Formula	Space group	Case	Method	Result
vacancy-ordered double perovskite cesium hexabromostannate	-	-	GGA-PBEsol	mean atomic volume 35.1 Å3/atom
ordered Sn₀.₅Si₀.₅O₂	Cmmm	neutral Si-site vacancy (V_{Si}), 24-atom supercell at +2% (001) epitaxial strain, {001} in tetragonal indexing	GGA-PBEsol	net spin magnetic moment per cell 3.969 μ_B; maximum local spin moment 0.493 μ_B
Y₂ScAlO₆ (yttrium scandium aluminum oxide)	R3̄	(112̄0) slab, 5.5 Å thin film	GGA-PBEsol	calculated direct band gap 3.792 eV
half-Heusler HfNiSi	-	-	HSE	calculated band gap 0.89 eV
ordered Hf₀.₂₅Zr₀.₇₅N	Pm3̄m	-	GGA-PBEsol	ΔEf -1.97 eV/atom
Fe-Co compound Fe₂Co	Fmmm	-	GGA-PBE	lattice parameter along the a axis 2.833 angstrom; b lattice parameter 4.035 angstrom; lattice parameter c 12.05 angstrom; mass per unit volume 8.227 g/cm³; average nearest-neighbour interatomic distance 2.449 angstrom; shortest interatomic distance 2.449 angstrom
CuPt-ordered InP₀.₅As₀.₅(112̄0)	-	6.3 Å thin film	GGA-PBEsol	electron affinity (EA) 4.64 eV
Al₃B₄N₆P	Imm2	C-on-N substitution (C_{N}) (site 4 of 6), 8.33% C substitution	PBE+D4	density of states within about 0.4 eV of the Fermi energy 0.096 states/eV per atom